First-principles data

| Crystal | Case | Theory | Remark | Result |
|---|---|---|---|---|
| a free-standing (-111) film of 6 cation layers cut from monoclinic (P21/c) ZrO2 | bare, doped with 2 Gd for Zr and 1 O vacancy per 44 Å² cell, dopants in the middle layers | PBEsol on r²SCAN+rVV10 geometries | not checked against measurements | solution energy relative to bixbyite Gd$_{2}$O$_{3}$ and monoclinic ZrO$_{2}$ 0.639 eV per Gd; absolute change on doping in the vacuum-level difference between the two faces 0.41 eV |
| freestanding ($\bar{1}$11)-oriented monoclinic HfO$_{2}$ (P21/c) thin film with a thickness of 6 cation layers | clean film with 2 Gd on the Hf sublattice and 1 O vacancy per cell (A = 44 Å²), Gd in the cation layer nearest the vacuum | r²SCAN on r²SCAN+rVV10 geometries | not checked against measurements | solution energy relative to bixbyite Gd$_{2}$O$_{3}$ and monoclinic HfO$_{2}$ -0.424 eV per Gd; change in E$_{vac}$(dopant side) − E$_{vac}$(far side) due to doping -1.18 eV |
| slab model of the tetragonal Hf$_{0.5}$Zr$_{0.5}$O$_{2}$ (101) surface (P42/nmc, free-standing, 6 cation layers) | indexed on a 3.6 × 3.6 × 5.2 Å cell, Hf and Zr in alternate planes, bare, doped with 2 Gd for Hf and 1 O vacancy per 45 Å² cell, dopants in the second cation layer | r²SCAN on r²SCAN+rVV10 geometries | not checked against measurements | solution energy relative to bixbyite Gd$_{2}$O$_{3}$ and monoclinic HfO$_{2}$ -0.750 eV per Gd; change in E$_{vac}$(dopant side) − E$_{vac}$(far side) due to doping -1.16 eV |